Simulation summary

monoclinic SnHfS4 (space group No. 7); PET-OMat-S (machine-learned potential); volume per atom 21 Å3/atom